Simulation summary

Q: What does r2SCAN+rVV10 give for the band of the antisymmetric C-H stretch of CH3 bonded to C (2 modes per cell) at the reacting site after the step O-H* + Si(nPr)Cl3 → O-Si(nPr)Cl2* + HCl on OH-terminated α-cristobalite SiO$_2$(101) with 4.9 single Si-OH groups per nm² (1.6 nm² per periodic cell) (remark: such values missed their lab check in r2SCAN+rVV10; the product may have lower forms)?
A: The intensity-weighted ⟨ν̃_harm⟩ is 3089 cm^-1, the anharmonic frequency (Morse estimate) is 2962 cm^-1 and the harmonic freq. (deuterated, H → D) is 2288 cm^-1.

Q: What does r2SCAN+rVV10 give for a loss peak (mostly the Si-H stretch of SiH bonded to three Si) in the infrared difference spectrum (after less before, reacting groups only, field normal to the surface, 20 cm-1 line width) of the step SiH2Cl2(g) → SiH2Cl* + Cl* (at two bonded surface atoms (bare Si and bare Si)) on otherwise H-covered Si(110) (1.3 nm² cell) (remark: the product may have lower forms)?
A: The vibrational frequency in the harmonic approximation is 2150 cm^-1.